Relaxed structures from a DFT study of W at the Σ11 (332)[1-10] symmetric tilt grain boundary in fcc Cu

They can include metastable forms and reference structures, such as a clean host or a free molecule. Learned potentials proposed many of the starting structures, and made any amorphous part.

A periodic cell (Cu247W), relaxed in r2SCAN with the first 40 atoms held:
248
Lattice="10.1135 0 0 5.0567 11.8591 0 0 0 24.1077" pbc="T T T"
Cu 1.264 0.145 0.593
Cu 3.793 0.145 0.593
Cu 6.321 0.145 0.593
Cu 8.849 0.145 0.593
Cu 2.528 2.314 0.646
Cu 5.057 2.314 0.646
Cu 7.585 2.314 0.646
Cu 10.113 2.314 0.646
Cu 3.793 4.415 1.07
Cu 6.321 4.415 1.07
Cu 8.849 4.415 1.07
Cu 11.377 4.415 1.07
Cu 5.057 6.715 1.414
Cu 7.585 6.715 1.414
Cu 10.113 6.715 1.414
Cu 12.641 6.715 1.414
Cu 6.321 8.959 1.498
Cu 8.849 8.959 1.498
Cu 11.377 8.959 1.498
Cu 13.906 8.959 1.498
Cu 3.793 3.03 22.609
Cu 6.321 3.03 22.609
Cu 8.849 3.03 22.609
Cu 11.377 3.03 22.609
Cu 2.528 0.786 22.694
Cu 5.057 0.786 22.694
Cu 7.585 0.786 22.694
Cu 10.113 0.786 22.694
Cu 6.321 10.344 23.037
Cu 8.849 10.344 23.037
Cu 11.377 10.344 23.037
Cu 13.906 10.344 23.037
Cu 3.793 6.074 23.515
Cu 6.321 6.074 23.515
Cu 8.849 6.074 23.515
Cu 11.377 6.074 23.515
Cu 5.057 8.244 23.462
Cu 7.585 8.244 23.462
Cu 10.113 8.244 23.462
Cu 12.641 8.244 23.462
Cu 5.055 10.946 2.36
Cu 7.585 10.946 2.361
Cu 10.115 10.945 2.364
Cu 12.64 10.945 2.364
Cu 1.264 1.302 2.696
Cu 3.793 1.3 2.699
Cu 6.321 1.301 2.701
Cu 8.848 1.3 2.699
Cu 2.528 3.444 2.982
Cu 5.059 3.446 2.979
Cu 7.582 3.446 2.978
Cu 10.112 3.444 2.982
Cu 3.79 5.646 3.291
Cu 6.321 5.645 3.291
Cu 8.851 5.646 3.291
Cu 11.377 5.647 3.292
Cu 5.053 7.879 3.572
Cu 7.588 7.88 3.572
Cu 10.116 7.885 3.573
Cu 12.639 7.885 3.573
Cu 6.319 9.925 4.166
Cu 8.847 9.937 4.185
Cu 11.376 9.941 4.189
Cu 13.905 9.936 4.185
Cu 2.529 0.223 4.612
Cu 5.055 0.222 4.626
Cu 7.586 0.222 4.625
Cu 10.111 0.222 4.612
Cu 1.262 2.404 4.916
Cu 3.799 2.41 4.911
Cu 6.32 2.401 4.921
Cu 8.84 2.41 4.91
Cu 2.527 4.583 5.206
Cu 5.055 4.586 5.202
Cu 7.585 4.586 5.202
Cu 10.113 4.583 5.205
Cu 3.789 6.78 5.505
Cu 6.32 6.777 5.502
Cu 8.851 6.78 5.504
Cu 11.377 6.779 5.51
Cu 5.054 8.889 6.013
Cu 7.586 8.89 6.014
Cu 10.113 8.897 6.018
Cu 12.641 8.896 6.019
Cu 6.32 10.986 6.511
Cu 8.849 10.993 6.553
Cu 11.378 10.998 6.557
Cu 13.905 10.993 6.552
Cu 2.549 1.344 6.831
Cu 5.062 1.337 6.849
Cu 10.095 1.344 6.83
Cu 7.577 1.337 6.85
Cu 3.797 3.528 7.131
Cu 6.322 3.524 7.129
Cu 8.846 3.526 7.13
Cu 11.378 3.513 7.133
Cu 2.522 5.691 7.426
Cu 5.057 5.702 7.423
Cu 7.584 5.701 7.422
Cu 10.118 5.691 7.426
Cu 3.783 7.835 7.837
Cu 6.32 7.842 7.835
Cu 8.857 7.835 7.836
Cu 11.376 7.849 7.844
Cu 5.048 9.862 8.508
Cu 7.591 9.862 8.509
Cu 10.115 9.88 8.506
Cu 12.635 9.88 8.505
W 1.263 0.277 8.799
Cu 3.824 0.27 8.779
Cu 6.32 0.273 8.773
Cu 8.816 0.269 8.776
Cu 2.541 2.514 9.082
Cu 5.061 2.49 9.07
Cu 7.579 2.49 9.069
Cu 10.099 2.514 9.082
Cu 6.319 4.637 9.347
Cu 3.801 4.652 9.348
Cu 8.837 4.651 9.349
Cu 11.375 4.65 9.353
Cu 5.058 6.867 9.665
Cu 7.58 6.866 9.665
Cu 10.11 6.856 9.667
Cu 12.64 6.856 9.667
Cu 3.782 8.787 10.627
Cu 6.319 8.795 10.644
Cu 8.854 8.787 10.629
Cu 11.375 8.803 10.606
Cu 5.025 11.024 10.691
Cu 7.612 11.024 10.692
Cu 10.123 11.059 10.664
Cu 12.631 11.061 10.664
Cu 1.263 1.547 11.05
Cu 3.794 1.53 10.997
Cu 6.32 1.526 10.989
Cu 8.846 1.53 10.995
Cu 5.056 3.642 11.391
Cu 7.583 3.642 11.39
Cu 2.531 3.655 11.399
Cu 10.108 3.654 11.398
Cu 3.793 5.823 11.449
Cu 6.319 5.824 11.446
Cu 8.845 5.822 11.45
Cu 11.375 5.831 11.455
Cu 10.112 9.565 12.728
Cu 12.641 9.566 12.728
Cu 6.32 11.711 12.665
Cu 8.859 11.734 12.668
Cu 11.376 11.742 12.663
Cu 13.894 11.737 12.668
Cu 5.048 9.552 12.757
Cu 7.591 9.552 12.758
Cu 3.787 7.45 13.136
Cu 6.319 7.454 13.135
Cu 8.85 7.45 13.137
Cu 11.375 7.464 13.138
Cu 1.264 2.908 13.528
Cu 3.792 2.9 13.521
Cu 6.321 2.902 13.522
Cu 8.85 2.9 13.521
Cu 2.525 5.155 13.455
Cu 5.056 5.151 13.453
Cu 7.581 5.151 13.454
Cu 10.112 5.154 13.456
Cu 2.525 0.932 14.427
Cu 5.055 0.936 14.434
Cu 7.584 0.937 14.434
Cu 10.115 0.932 14.428
Cu 6.319 10.566 14.777
Cu 8.845 10.57 14.773
Cu 11.376 10.568 14.767
Cu 13.907 10.571 14.772
Cu 5.055 8.412 15.059
Cu 7.584 8.411 15.06
Cu 10.11 8.42 15.052
Cu 12.642 8.42 15.052
Cu 3.791 6.208 15.347
Cu 6.318 6.208 15.348
Cu 8.847 6.208 15.348
Cu 11.375 6.209 15.349
Cu 2.529 3.976 15.618
Cu 5.055 3.973 15.613
Cu 7.586 3.973 15.614
Cu 10.113 3.976 15.62
Cu 1.264 1.934 16.252
Cu 3.79 1.932 16.255
Cu 6.321 1.933 16.254
Cu 8.851 1.932 16.256
Cu 5.057 11.643 16.684
Cu 7.585 11.643 16.683
Cu 10.113 11.64 16.68
Cu 12.642 11.64 16.679
Cu 6.321 9.455 16.985
Cu 8.849 9.458 16.984
Cu 11.378 9.455 16.985
Cu 13.907 9.458 16.983
Cu 5.055 7.266 17.269
Cu 7.585 7.265 17.271
Cu 10.113 7.268 17.265
Cu 12.64 7.268 17.265
Cu 3.792 5.074 17.567
Cu 6.321 5.071 17.564
Cu 8.85 5.074 17.567
Cu 11.378 5.073 17.57
Cu 2.528 2.97 18.089
Cu 5.056 2.97 18.087
Cu 7.585 2.97 18.088
Cu 10.114 2.97 18.089
Cu 1.263 0.86 18.599
Cu 3.792 0.859 18.599
Cu 6.319 0.859 18.596
Cu 8.847 0.859 18.601
Cu 5.057 10.522 18.905
Cu 7.584 10.522 18.905
Cu 10.113 10.523 18.903
Cu 12.641 10.523 18.903
Cu 3.79 8.337 19.189
Cu 6.319 8.335 19.191
Cu 8.848 8.337 19.19
Cu 11.376 8.336 19.193
Cu 5.055 6.153 19.492
Cu 7.583 6.153 19.493
Cu 10.112 6.156 19.492
Cu 12.639 6.156 19.491
Cu 3.792 4.009 19.924
Cu 6.319 4.008 19.926
Cu 8.848 4.008 19.925
Cu 11.377 4.007 19.928
Cu 2.528 1.956 20.536
Cu 5.056 1.956 20.534
Cu 7.583 1.956 20.535
Cu 10.112 1.956 20.536
Cu 6.321 11.581 20.815
Cu 8.849 11.579 20.815
Cu 11.378 11.581 20.814
Cu 13.907 11.579 20.816
Cu 5.057 9.377 21.125
Cu 7.585 9.377 21.124
Cu 10.113 9.379 21.124
Cu 12.642 9.379 21.124
Cu 3.793 7.234 21.409
Cu 6.321 7.233 21.409
Cu 8.85 7.234 21.409
Cu 11.378 7.235 21.414
Cu 2.529 5.018 21.746
Cu 5.057 5.016 21.748
Cu 7.585 5.016 21.748
Cu 10.113 5.017 21.746

A periodic cell (Cu247W), relaxed in r2SCAN with the first 40 atoms held:
248
Lattice="10.1135 0 0 5.0567 11.8591 0 0 0 24.1077" pbc="T T T"
Cu 1.264 0.145 0.593
Cu 3.793 0.145 0.593
Cu 6.321 0.145 0.593
Cu 8.849 0.145 0.593
Cu 2.528 2.314 0.646
Cu 5.057 2.314 0.646
Cu 7.585 2.314 0.646
Cu 10.113 2.314 0.646
Cu 3.793 4.415 1.07
Cu 6.321 4.415 1.07
Cu 8.849 4.415 1.07
Cu 11.377 4.415 1.07
Cu 5.057 6.715 1.414
Cu 7.585 6.715 1.414
Cu 10.113 6.715 1.414
Cu 12.641 6.715 1.414
Cu 6.321 8.959 1.498
Cu 8.849 8.959 1.498
Cu 11.377 8.959 1.498
Cu 13.906 8.959 1.498
Cu 3.793 3.03 22.609
Cu 6.321 3.03 22.609
Cu 8.849 3.03 22.609
Cu 11.377 3.03 22.609
Cu 2.528 0.786 22.694
Cu 5.057 0.786 22.694
Cu 7.585 0.786 22.694
Cu 10.113 0.786 22.694
Cu 6.321 10.344 23.037
Cu 8.849 10.344 23.037
Cu 11.377 10.344 23.037
Cu 13.906 10.344 23.037
Cu 3.793 6.074 23.515
Cu 6.321 6.074 23.515
Cu 8.849 6.074 23.515
Cu 11.377 6.074 23.515
Cu 5.057 8.244 23.462
Cu 7.585 8.244 23.462
Cu 10.113 8.244 23.462
Cu 12.641 8.244 23.462
Cu 5.056 10.939 2.349
Cu 7.587 10.946 2.364
Cu 10.113 10.948 2.367
Cu 12.64 10.946 2.364
Cu 1.265 1.304 2.697
Cu 3.795 1.304 2.702
Cu 6.318 1.303 2.701
Cu 8.847 1.304 2.696
Cu 2.529 3.446 2.982
Cu 5.056 3.449 2.986
Cu 7.584 3.446 2.983
Cu 10.113 3.447 2.98
Cu 8.848 5.648 3.292
Cu 11.377 5.649 3.293
Cu 3.795 5.652 3.289
Cu 6.318 5.651 3.288
Cu 5.057 7.882 3.573
Cu 7.588 7.884 3.574
Cu 10.113 7.885 3.574
Cu 12.639 7.884 3.574
Cu 6.321 9.933 4.18
Cu 8.85 9.938 4.188
Cu 11.374 9.938 4.188
Cu 13.904 9.933 4.179
Cu 2.527 0.227 4.622
Cu 5.055 0.229 4.627
Cu 7.583 0.226 4.622
Cu 10.112 0.214 4.592
Cu 1.266 2.407 4.914
Cu 3.791 2.407 4.924
Cu 6.321 2.407 4.924
Cu 8.847 2.406 4.914
Cu 2.536 4.596 5.197
Cu 5.057 4.591 5.208
Cu 7.577 4.596 5.196
Cu 10.112 4.591 5.202
Cu 3.793 6.786 5.508
Cu 6.321 6.786 5.507
Cu 8.85 6.784 5.511
Cu 11.378 6.784 5.512
Cu 5.056 8.892 6.016
Cu 7.586 8.896 6.021
Cu 10.113 8.896 6.025
Cu 12.639 8.896 6.021
Cu 6.322 10.992 6.532
Cu 8.848 11.003 6.547
Cu 11.378 11.003 6.548
Cu 13.904 10.993 6.531
Cu 10.116 1.318 6.808
Cu 2.533 1.339 6.853
Cu 5.058 1.341 6.854
Cu 7.583 1.338 6.853
Cu 3.8 3.53 7.134
Cu 6.315 3.529 7.135
Cu 8.835 3.533 7.119
Cu 11.395 3.534 7.119
Cu 2.536 5.717 7.427
Cu 5.058 5.714 7.429
Cu 7.579 5.716 7.426
Cu 10.114 5.703 7.427
Cu 8.853 7.849 7.855
Cu 11.372 7.848 7.855
Cu 3.793 7.861 7.854
Cu 6.32 7.86 7.853
Cu 5.056 9.895 8.486
Cu 7.594 9.889 8.486
Cu 10.112 9.9 8.49
Cu 12.631 9.889 8.487
Cu 1.285 0.249 8.759
Cu 8.828 0.249 8.759
Cu 3.8 0.277 8.772
Cu 6.311 0.277 8.772
Cu 2.559 2.488 9.09
Cu 5.056 2.488 9.075
Cu 7.554 2.486 9.087
W 10.114 2.459 9.1
Cu 3.8 4.646 9.352
Cu 6.312 4.645 9.352
Cu 8.83 4.668 9.351
Cu 11.394 4.67 9.352
Cu 5.055 6.863 9.682
Cu 7.576 6.873 9.684
Cu 10.111 6.866 9.686
Cu 12.647 6.875 9.685
Cu 3.796 8.847 10.569
Cu 6.313 8.845 10.57
Cu 8.848 8.826 10.585
Cu 11.374 8.826 10.585
Cu 5.056 11.096 10.649
Cu 7.59 11.067 10.652
Cu 10.112 11.066 10.654
Cu 12.635 11.067 10.651
Cu 3.81 1.521 11.006
Cu 6.302 1.523 11.006
Cu 1.306 1.514 11.071
Cu 8.803 1.517 11.072
Cu 2.531 3.64 11.412
Cu 5.053 3.638 11.401
Cu 7.576 3.641 11.413
Cu 10.11 3.64 11.434
Cu 3.789 5.81 11.456
Cu 6.319 5.81 11.456
Cu 8.846 5.812 11.459
Cu 11.376 5.812 11.46
Cu 5.056 9.522 12.712
Cu 7.586 9.533 12.713
Cu 10.113 9.546 12.721
Cu 12.64 9.533 12.713
Cu 6.316 11.663 12.669
Cu 8.842 11.708 12.653
Cu 11.383 11.708 12.652
Cu 13.909 11.664 12.667
Cu 3.79 7.438 13.144
Cu 6.319 7.438 13.144
Cu 8.849 7.446 13.139
Cu 11.374 7.446 13.139
Cu 3.791 2.904 13.545
Cu 6.321 2.904 13.544
Cu 5.055 5.146 13.461
Cu 2.527 5.153 13.468
Cu 7.583 5.152 13.467
Cu 10.111 5.168 13.478
Cu 1.263 2.922 13.575
Cu 8.849 2.922 13.575
Cu 2.521 0.919 14.409
Cu 5.056 0.914 14.417
Cu 7.59 0.919 14.407
Cu 10.113 0.914 14.414
Cu 6.318 10.546 14.775
Cu 13.907 10.546 14.774
Cu 8.848 10.555 14.761
Cu 11.376 10.554 14.761
Cu 5.055 8.405 15.056
Cu 7.585 8.409 15.05
Cu 10.112 8.408 15.054
Cu 12.64 8.409 15.051
Cu 3.791 6.205 15.359
Cu 6.317 6.205 15.359
Cu 8.843 6.213 15.364
Cu 11.379 6.212 15.364
Cu 2.531 3.981 15.637
Cu 5.057 3.976 15.629
Cu 7.582 3.982 15.636
Cu 10.113 3.985 15.639
Cu 1.263 1.929 16.237
Cu 3.792 1.925 16.237
Cu 6.322 1.925 16.235
Cu 8.85 1.928 16.235
Cu 5.058 11.637 16.675
Cu 7.586 11.637 16.67
Cu 10.114 11.635 16.673
Cu 12.642 11.637 16.669
Cu 6.322 9.451 16.986
Cu 8.852 9.454 16.982
Cu 11.378 9.453 16.982
Cu 13.907 9.451 16.986
Cu 5.056 7.267 17.275
Cu 7.582 7.271 17.275
Cu 10.113 7.269 17.276
Cu 12.643 7.27 17.275
Cu 3.794 5.075 17.58
Cu 6.32 5.075 17.579
Cu 8.849 5.076 17.58
Cu 11.379 5.075 17.58
Cu 2.528 2.965 18.081
Cu 5.057 2.964 18.079
Cu 7.585 2.965 18.08
Cu 10.113 2.964 18.082
Cu 1.263 0.856 18.59
Cu 3.792 0.856 18.591
Cu 6.319 0.856 18.59
Cu 8.848 0.856 18.589
Cu 5.056 10.522 18.9
Cu 7.586 10.523 18.9
Cu 10.114 10.523 18.901
Cu 12.641 10.523 18.899
Cu 3.792 8.338 19.196
Cu 6.317 8.338 19.197
Cu 8.847 8.338 19.194
Cu 11.375 8.339 19.194
Cu 5.055 6.157 19.5
Cu 7.583 6.157 19.499
Cu 10.112 6.156 19.499
Cu 12.641 6.157 19.499
Cu 3.792 4.003 19.923
Cu 6.321 4.003 19.923
Cu 8.848 4.004 19.924
Cu 11.377 4.003 19.924
Cu 2.527 1.952 20.53
Cu 5.056 1.953 20.532
Cu 7.585 1.952 20.53
Cu 10.112 1.952 20.532
Cu 6.321 11.58 20.811
Cu 8.85 11.581 20.813
Cu 11.378 11.581 20.813
Cu 13.907 11.581 20.811
Cu 5.056 9.382 21.125
Cu 7.584 9.379 21.125
Cu 10.113 9.38 21.124
Cu 12.642 9.38 21.125
Cu 3.793 7.237 21.415
Cu 6.32 7.237 21.415
Cu 8.85 7.236 21.413
Cu 11.377 7.236 21.413
Cu 2.529 5.015 21.746
Cu 5.057 5.016 21.744
Cu 7.585 5.015 21.746
Cu 10.113 5.016 21.746

A periodic cell (Cu247W), relaxed in r2SCAN with the first 40 atoms held:
248
Lattice="10.1135 0 0 5.0567 11.8591 0 0 0 24.1077" pbc="T T T"
Cu 1.264 0.145 0.593
Cu 3.793 0.145 0.593
Cu 6.321 0.145 0.593
Cu 8.849 0.145 0.593
Cu 2.528 2.314 0.646
Cu 5.057 2.314 0.646
Cu 7.585 2.314 0.646
Cu 10.113 2.314 0.646
Cu 3.793 4.415 1.07
Cu 6.321 4.415 1.07
Cu 8.849 4.415 1.07
Cu 11.377 4.415 1.07
Cu 5.057 6.715 1.414
Cu 7.585 6.715 1.414
Cu 10.113 6.715 1.414
Cu 12.641 6.715 1.414
Cu 6.321 8.959 1.498
Cu 8.849 8.959 1.498
Cu 11.377 8.959 1.498
Cu 13.906 8.959 1.498
Cu 3.793 3.03 22.609
Cu 6.321 3.03 22.609
Cu 8.849 3.03 22.609
Cu 11.377 3.03 22.609
Cu 2.528 0.786 22.694
Cu 5.057 0.786 22.694
Cu 7.585 0.786 22.694
Cu 10.113 0.786 22.694
Cu 6.321 10.344 23.037
Cu 8.849 10.344 23.037
Cu 11.377 10.344 23.037
Cu 13.906 10.344 23.037
Cu 3.793 6.074 23.515
Cu 6.321 6.074 23.515
Cu 8.849 6.074 23.515
Cu 11.377 6.074 23.515
Cu 5.057 8.244 23.462
Cu 7.585 8.244 23.462
Cu 10.113 8.244 23.462
Cu 12.641 8.244 23.462
Cu 5.056 10.948 2.364
Cu 7.586 10.949 2.364
Cu 10.114 10.947 2.362
Cu 12.642 10.947 2.362
Cu 1.265 1.306 2.7
Cu 3.792 1.305 2.7
Cu 6.322 1.306 2.696
Cu 8.85 1.306 2.699
Cu 2.528 3.449 2.985
Cu 5.056 3.449 2.985
Cu 7.586 3.449 2.984
Cu 10.114 3.449 2.985
Cu 3.792 5.652 3.296
Cu 6.322 5.653 3.288
Cu 8.851 5.652 3.295
Cu 11.378 5.651 3.294
Cu 5.057 7.886 3.575
Cu 7.587 7.886 3.576
Cu 10.115 7.889 3.571
Cu 12.642 7.888 3.572
Cu 6.321 9.939 4.179
Cu 8.849 9.941 4.186
Cu 11.377 9.941 4.185
Cu 13.905 9.94 4.184
Cu 2.527 0.231 4.622
Cu 5.058 0.229 4.617
Cu 7.584 0.229 4.616
Cu 10.113 0.23 4.62
Cu 1.264 2.411 4.923
Cu 3.791 2.409 4.921
Cu 6.321 2.409 4.919
Cu 8.851 2.409 4.921
Cu 2.529 4.593 5.21
Cu 5.059 4.597 5.202
Cu 7.586 4.596 5.201
Cu 10.115 4.593 5.208
Cu 3.792 6.792 5.512
Cu 6.323 6.789 5.51
Cu 8.853 6.792 5.511
Cu 11.379 6.79 5.51
Cu 5.058 8.906 6.02
Cu 7.586 8.906 6.021
Cu 10.116 8.904 6.021
Cu 12.641 8.903 6.021
Cu 6.321 11.013 6.542
Cu 8.849 11.012 6.543
Cu 11.379 11.012 6.542
Cu 13.908 11.011 6.542
Cu 5.056 1.344 6.845
Cu 7.59 1.344 6.844
Cu 2.53 1.347 6.852
Cu 10.117 1.345 6.851
Cu 3.797 3.531 7.13
Cu 6.326 3.531 7.123
Cu 8.854 3.53 7.129
Cu 11.381 3.528 7.14
Cu 2.53 5.708 7.432
Cu 5.058 5.71 7.426
Cu 7.59 5.709 7.425
Cu 10.118 5.708 7.431
Cu 6.322 7.861 7.847
Cu 3.793 7.865 7.854
Cu 8.852 7.865 7.853
Cu 11.379 7.862 7.855
Cu 5.061 9.91 8.48
Cu 7.582 9.91 8.481
Cu 10.113 9.911 8.48
Cu 12.643 9.91 8.48
Cu 1.267 0.305 8.787
Cu 3.797 0.285 8.767
Cu 6.323 0.291 8.76
Cu 8.85 0.284 8.765
Cu 2.535 2.491 9.091
Cu 5.067 2.5 9.055
Cu 7.582 2.5 9.056
Cu 10.12 2.491 9.09
Cu 6.323 4.645 9.344
Cu 8.849 4.644 9.35
Cu 3.798 4.646 9.351
Cu 11.38 4.638 9.358
Cu 10.117 6.849 9.67
Cu 12.638 6.849 9.671
Cu 5.059 6.858 9.665
Cu 7.584 6.857 9.665
Cu 3.783 8.821 10.553
Cu 6.32 8.809 10.578
Cu 8.856 8.821 10.554
Cu 11.376 8.83 10.562
Cu 10.119 11.074 10.642
Cu 12.637 11.074 10.641
Cu 5.053 11.049 10.651
Cu 7.591 11.048 10.651
Cu 3.839 1.542 10.982
Cu 6.329 1.525 10.976
Cu 8.819 1.54 10.977
W 1.272 1.494 11.162
Cu 5.075 3.646 11.399
Cu 7.573 3.644 11.399
Cu 2.559 3.676 11.411
Cu 10.087 3.673 11.411
Cu 6.322 5.817 11.449
Cu 3.807 5.837 11.453
Cu 8.836 5.834 11.453
Cu 11.377 5.829 11.46
Cu 8.831 11.717 12.631
Cu 11.374 11.725 12.641
Cu 13.918 11.717 12.631
Cu 5.03 9.474 12.716
Cu 7.608 9.474 12.716
Cu 10.115 9.549 12.704
Cu 12.637 9.549 12.703
Cu 6.319 11.513 12.724
Cu 11.375 7.457 13.144
Cu 3.769 7.429 13.161
Cu 6.318 7.417 13.159
Cu 8.868 7.429 13.159
Cu 1.264 2.928 13.517
Cu 3.793 2.899 13.535
Cu 6.32 2.897 13.545
Cu 8.849 2.901 13.537
Cu 5.054 5.145 13.461
Cu 7.585 5.145 13.461
Cu 2.53 5.166 13.467
Cu 10.109 5.164 13.466
Cu 2.506 0.921 14.386
Cu 5.048 0.91 14.409
Cu 7.59 0.912 14.408
Cu 10.131 0.921 14.385
Cu 8.841 10.555 14.746
Cu 11.375 10.559 14.745
Cu 13.91 10.557 14.746
Cu 6.319 10.504 14.827
Cu 5.049 8.392 15.064
Cu 7.589 8.392 15.063
Cu 10.114 8.418 15.057
Cu 12.638 8.418 15.057
Cu 3.791 6.198 15.365
Cu 6.319 6.191 15.364
Cu 8.847 6.2 15.364
Cu 11.375 6.206 15.356
Cu 2.526 3.976 15.626
Cu 5.051 3.966 15.622
Cu 7.59 3.966 15.622
Cu 10.117 3.976 15.626
Cu 1.264 1.927 16.233
Cu 3.784 1.917 16.227
Cu 6.32 1.92 16.229
Cu 8.857 1.918 16.225
Cu 5.057 11.638 16.668
Cu 7.585 11.637 16.668
Cu 10.112 11.632 16.663
Cu 12.642 11.632 16.663
Cu 6.322 9.436 17.011
Cu 8.848 9.454 16.982
Cu 11.379 9.457 16.977
Cu 13.91 9.455 16.981
Cu 5.056 7.259 17.278
Cu 7.584 7.259 17.277
Cu 10.113 7.267 17.271
Cu 12.641 7.267 17.271
Cu 3.792 5.068 17.579
Cu 6.321 5.061 17.573
Cu 8.851 5.069 17.578
Cu 11.378 5.072 17.577
Cu 2.529 2.96 18.078
Cu 5.055 2.956 18.074
Cu 7.586 2.957 18.073
Cu 10.113 2.961 18.076
Cu 1.263 0.855 18.589
Cu 3.792 0.852 18.588
Cu 6.319 0.851 18.583
Cu 8.847 0.852 18.588
Cu 5.057 10.523 18.902
Cu 7.585 10.523 18.902
Cu 10.112 10.521 18.897
Cu 12.643 10.521 18.897
Cu 3.791 8.336 19.193
Cu 6.319 8.33 19.205
Cu 8.847 8.335 19.194
Cu 11.376 8.339 19.19
Cu 5.056 6.15 19.497
Cu 7.582 6.151 19.497
Cu 10.112 6.155 19.497
Cu 12.641 6.155 19.498
Cu 3.793 4 19.921
Cu 6.32 3.998 19.921
Cu 8.848 4 19.92
Cu 11.377 4.002 19.921
Cu 5.056 1.949 20.529
Cu 7.583 1.949 20.529
Cu 2.528 1.951 20.53
Cu 10.112 1.95 20.529
Cu 6.321 11.581 20.814
Cu 8.85 11.579 20.813
Cu 11.378 11.579 20.81
Cu 13.906 11.579 20.812
Cu 5.056 9.379 21.125
Cu 7.585 9.379 21.124
Cu 10.112 9.379 21.123
Cu 12.642 9.379 21.123
Cu 3.793 7.234 21.413
Cu 6.321 7.233 21.416
Cu 8.848 7.234 21.413
Cu 11.377 7.236 21.412
Cu 2.529 5.014 21.744
Cu 5.057 5.014 21.744
Cu 7.585 5.014 21.744
Cu 10.113 5.014 21.744
